First-principles data

With LDA, we obtain for Al incorporated on the Si sublattice (site 1 of 2) in Sn₃Ge₂Si (#25) (1/4 substitution) (remark: doubtful: it includes the strain energy of another functional's geometry) a substitution energy of -0.13 eV.
With PBEsol, we obtain for Cd substituting for Ag in Ca4AuAg2 (R-3m) (1 in 8) a substitution energy of 0.04 eV.
Calculations on Ca substituting for Sr in SrPd2InSi (P4/nmm) (12.5% Ca) with HSE06 yield a DOS near EF (about ±0.4 eV) of 0.424 states/eV per atom.
With r2SCAN, we obtain for SrMgAu₂Ga₂ (#164) a volume per atom of 21.4 Å^3/atom.
With r2SCAN, we obtain for KMnF3 (I4/mcm) (remark: not the ground state) a net magnetization of 1.00 Bohr magnetons per atom.
With PBEsol, we obtain for Mg₂LaPt₂ (#139) a DOS near EF (about ±0.4 eV) of 0.468 states/eV per atom.
Calculations on the KTlCdSnTe₄ (001) surface (#23) (12.7 Å thick film) with PBEsol yield an E_vac − E_CBM of 4.31 eV.
With HSE06, we obtain for NbRhCuIn (#216) a calculated largest gap near EF of 0.339 eV and a calculated gap between the highest occupied and lowest unoccupied levels of 0.339 eV.